crystal  system  method  calculated energy gap between occupied and unoccupied states [eV]
TiSi2-type RuAl₂  Ti_Ru defect, on 1 of 8 sublattice sites  HLE17  0.000